Simulation summary

cubic AlIrLiTa (space group F-43m, no. 216) (+1.5% biaxial strain in the (001) plane) was studied in HLE17, where its computed electronic band gap equals 0.22 eV.

K3HF2 (space group Immm) was studied in RS-DDH, where its computed electronic band gap equals 7.68 eV.